Computed values

With DFT (r2SCAN), we obtain for ScRhCuZn (F-43m) an interband ε2 (3 eV) of 13 and an interband ε2 (5 eV) of 10.
Calculations on Fr2CrI4 (I4/mmm) with r2SCAN+U+rVV10 yield a states at Fermi level with spin-orbit coupling of 0.11 per eV per atom.
Calculations on Sr3InO (C2/c) with r2SCAN+rVV10 yield an elastic constant (C11) of 54.6 GPa, an elastic constant (C12) of 19.2 GPa, an elastic constant (C13) of 13.2 GPa, an elastic constant (C22) of 37.0 GPa, an elastic constant (C23) of 20.7 GPa and an elastic constant (C33) of 65.6 GPa.
Calculations on C11H11NO3 (P-1) with r2SCAN+rVV10 yield an electron mass (at 6° from [10−1]) of 1.6 m_e, an electron mass (at 26° from the normal to the bc plane) of 4.8 m_e and an electron mass (at 3° from the normal to the ac plane) of 13 m_e.
Experiment gives Na2SO4 (orthorhombic) a refractive index of 1.477 (at 589 nm, single listed value). Experiment gives Na2SO4 (thenardite, Fddd) a size of the birefringence of 0.013. Calculations on phase III anhydrous sodium sulfate with r2SCAN shifted to the HSE06 gap yield a refractive index at long wavelengths of 1.52, an electronic permittivity of 2.31, a refractive index at 589 nm of 1.53, a birefringence at long wavelengths of 0.005, a birefringence at 589 nm of 0.005 and a Abbe number of 85.
Calculations on Ba2MgPt3Ge4 (P-4m2) with DFT (r2SCAN) yield a mean Bader basin volume (Ba) of 24.3 Å³, a mean Bader basin volume (Mg) of 6.8 Å³, a mean Bader basin volume (Pt) of 25.6 Å³ and a mean Bader basin volume (Ge) of 20.7 Å³.
With DFT (r2SCAN), we obtain for SrAu6Ga (R-3m) a plasma frequency of 4.20 eV, a rms Fermi velocity of 8.35 ×10⁵ m/s, a resistivity times mean free path of 24.8 ×10⁻¹⁶ Ω m², a lowest plasma frequency of 2.03 eV, a highest plasma frequency of 4.94 eV and a resistivity times mean free path along best axis of 18.2 ×10⁻¹⁶ Ω m².
With DFT (r2SCAN), we obtain for NiIrTe6 (R-3) a shear modulus of 20.4 GPa, a Young's modulus of 55.9 GPa, a Poisson ratio of 0.37, a density of 8.56 g/cm³, a hydrostatic bulk modulus of 70.9 GPa and a universal anisotropy index of 3.1.